crystal  symmetry  functional  remark  energy of formation [eV per atom]
TaNbW<sub>2</sub>  Fm-3m  r²SCAN  -  -0.07
TiGaBr<sub>6</sub>  R-3  HSE  -  -1.03
CaSn<sub>2</sub>Cu<sub>3</sub>O<sub>6</sub>  P4mm  r²SCAN+D3(BJ)  -  -1.22
CaZrNb<sub>2</sub>O<sub>8</sub>  I-4m2  MACE-MPA-0 (machine-learned potential)  -  -2.95
triclinic Ag2BeSiS4  P1  PET-OMAD-S (machine-learned potential)  -  -0.54
Pb3SnS3Te  Amm2  LDA  doubtful: it includes the strain energy of another functional's geometry  -0.47
Sn<sub>2</sub>Ge<sub>2</sub>SSe<sub>3</sub>  Cmmm  WC  doubtful: it includes the strain energy of another functional's geometry  -0.32
Cu2ZnHfS4  P-42m  PET-OMAD-S (machine-learned potential)  -  -0.81
CdMgSeTe  Pmn2<sub>1</sub>  GGA-PBEsol  -  -0.76
Re<sub>3</sub>SSe<sub>5</sub>  Cm  rev-vdW-DF2  -  -0.22
W<sub>2</sub>GaC  R-3m  MS2  doubtful: it includes the strain energy of another functional's geometry  0.19
TiNb<sub>2</sub>Ge  Cmcm  HSE  -  -0.33
Zn3Al3Si2TaO14  P321  MACE-MPA-0 (machine-learned potential)  -  -2.56
Nb<sub>5</sub>Fe  C2/m  SevenNet-l3i5 (machine-learned potential)  -  0.03
HfZrVN<sub>2</sub>  Cm  r²SCAN  -  -1.57
InCoI<sub>3</sub>  C2/m  rev-vdW-DF2  -  -0.43
RuCrAs<sub>2</sub>  Pmc2<sub>1</sub>  GGA-PBEsol  -  -0.23
Ca<sub>3</sub>SbBrCl<sub>2</sub>  P4/mmm  r²SCAN  -  -2.10
NdScAs  I4/mmm  GGA-PBEsol  -  -1.06
BaRu2Sb2  I4/mmm  HSE  doubtful: it includes the strain energy of another functional's geometry  -0.59
CdHfF<sub>6</sub>  R-3  RPA@r²SCAN  doubtful: it includes the strain energy of another functional's geometry  -3.34
Rh3Ni3Ru2Al8  P4mm  r²SCAN+rVV10  -  -0.89
LaBiAl<sub>2</sub>O<sub>6</sub>  P4/mmm  AM05  doubtful: it includes the strain energy of another functional's geometry  -2.82
La2Y4Au4ZnAgIn6  Imm2  SevenNet-l3i5 (machine-learned potential)  -  -0.68
TaNbN<sub>2</sub>  P-3m1  r²SCAN  -  -1.13
Ag<sub>12</sub>CuIn<sub>3</sub>  P4/mmm  LDA  doubtful: it includes the strain energy of another functional's geometry  0.00
Y<sub>2</sub>FePt<sub>3</sub>Si<sub>4</sub>  P-4m2  r²SCAN+rVV10  -  -1.02
ZrTi<sub>2</sub>C  Cmmm  r²SCAN  -  -0.52
CdHgZn<sub>4</sub>Te<sub>6</sub>  P3m1  LAK  doubtful: it includes the strain energy of another functional's geometry  -0.47
Pd<sub>8</sub>Zn<sub>2</sub>P  C2/m  GGA-PBEsol  -  -0.40
Ni4Cu5Al3  P3m1  GGA-PBEsol  -  -0.29
Hf<sub>2</sub>Ti<sub>4</sub>AgSb  Pm  HSE  -  -0.12